First-principles data

Task: estimate the DFT-PBEsol result for the band of the C-H stretch of CH bonded to two C and Ru (the lower in wavenumber of 2 such; 3 modes per cell) at the reacting site after the step Ru(chd)(CO)3 → Ru(chd)(CO)2* + CO (chd = 1,3-cyclohexadiene) on α-cristobalite SiO2(101) with 4.9 single silanols per nm² (1.6 nm² cell) (remark: not checked against measurements; the product may have lower forms).
Answer: IR intensity per cell from the dynamic dipole normal to the surface 7.8 km/mol

Task: estimate the rev-vdW-DF2 result for the band of the skeletal bend at C bonded to two C and O (mixed with the rock of CH3 bonded to C; antisymmetric Ir-O stretch of O bonded to C and Ir; the 2nd highest in wavenumber of 4 such; 6 modes per cell) at the reacting site after the step Si-H* + Ir(acac)3 → Si-Ir(acac)2* + Hacac on H–Si(100)(2×1) with one Si–H bond per dimer atom (in-plane cell area of 1.2 nm²) (remark: not checked against measurements; the product may have lower forms).
Answer: IR intensity per cell from the dynamic dipole normal to the surface 1.5 km/mol